DFT results

Crystal & Symmetry & System & Functional & Remark & Result \\
\hline
NaGeCl3 & R3c & neutral Cl vacancy defect (Vac_Cl), 30 atoms per supercell & PBEsol & - & total spin magnetic moment of the cell 1 μ_B; max. atomic spin moment ms 0.170 μ_B \\
3R-AgInO2 & - & Te substitutional on Ag (Te_Ag), doped with 14.3% tellurium & r2SCAN-L & - & total spin magnetic moment of the cell 1 μ_B; max. atomic spin moment ms 0.243 μ_B \\
RaCuB2O5 & C2 & Al substitutional on Cu (Al_Cu), doped with 20% aluminum & TASK & - & total spin magnetic moment of the cell 3 μ_B; max. atomic spin moment ms 0.585 μ_B \\
Rb2NaIrCl6 & I4/m & neutral Cl interstitial, 30-atom cell & mTASK & - & total spin magnetic moment of the cell 1 μ_B; max. atomic spin moment ms 0.210 μ_B \\
SrYAgSe3 & C2/m & neutral Se-on-Ag antisite, 36-atom cell & LDA & doubtful & total spin magnetic moment of the cell 0.333 μ_B; max. atomic spin moment ms 0.065 μ_B \\
Pt5Pd2Zn & Pbam & Mn substitutional on Pt (Mn_Pt) (site 3 of 3), doped with 5% manganese & HSE06 & doubtful & total spin magnetic moment of the cell 11.37 μ_B \\
CaLa2RuO6 & P21/c & Sn substituting for Ca, 1 in 4 & r2SCAN+D3(BJ)-ATM & - & total spin magnetic moment of the cell 6 μ_B; max. atomic spin moment ms 1.238 μ_B \\
Nb5CrCN5 & Pm & Ti substitutional on Nb (Ti_Nb) (site 2 of 5), 1-in-10 replacement & HISS & not the ground state & total spin magnetic moment of the cell 5.937 μ_B; max. atomic spin moment ms 3.104 μ_B \\